Computed values

HSE06 run on interstitial B near the interface of amorphous Al2O3 on amorphous InGaZn4O7, 1.2 Å into the amorphous InGaZn4O7 from interface 1, bonded to 3 O at charge +3, bonded to 3 O at charge +1 (remark: one site in one model; a metastable level; the glass itself may hold the carrier; includes a wider rearrangement of the stack; not converged with the cell's size; its depth differs with its charge; this method missed its lab check) finished: ε(+2/+1) − E_VBM, a-InGaZn₄O₇ = 1.56 eV, trap depth below the conduction band of amorphous InGaZn₄O₇, +2/+1 transition = 0.91 eV, ε(+2/+1) − E_VBM, a-Al₂O₃ = 1.38 eV, trap depth below the conduction band of amorphous Al₂O₃, +2/+1 transition = 4.06 eV
HSE06 run on In on Hf's site near the interface of amorphous HfO2 on amorphous InGaZn4O7, 6.0 Å into the amorphous HfO2 from interface 2, at a site bonded to 6 O (remark: one site in one model; involves a charge at which the stack's own anions bond to each other; this method missed its lab check) finished: ε(+1/-1) − E_VBM, a-InGaZn₄O₇ = 1.67 eV, trap depth below the conduction band of amorphous InGaZn₄O₇, +1/-1 transition = 0.80 eV, ε(+1/-1) − E_VBM, a-HfO₂ = 1.52 eV, trap depth below the conduction band of amorphous HfO₂, +1/-1 transition = 4.03 eV